## Al1 As2 In4 N3 [Cm], uniaxial [010] strain of +2%
TM results
calculated band gap: 0.0 eV

## Al1 Mo1 Ti2 [P4/mmm]
HSE12s results
calculated band gap: 0.0 eV

## Ga2 S3 [R-3c]
HSE06 hybrid DFT results
calculated band gap: 1.6 eV
measured: Ga2 S3 (Cc): band gap 3.4 eV

## S1 Zn1 [P3m1]
HSE06 hybrid DFT results
calculated band gap: 3.4 eV
measured: S1 Zn1 (phase not stated): band gap 3.68 eV (300 K)

## CH3N3O2Se [P-1], 4 GPa
TASK results
calculated band gap: 4.3 eV

## As4 Cd3 Cu2 Mg2 [P-3m1]
HSE03 results
calculated band gap: 0.0 eV

## Al1 Cu3 Ga1 Hf2 Ni1 [P3m1], 7.5 GPa
HSE06 hybrid DFT results
calculated band gap: 0.0 eV

## Fe1 La3 Sn1 [P4mm]
r2SCAN meta-GGA results
calculated band gap: 0.0 eV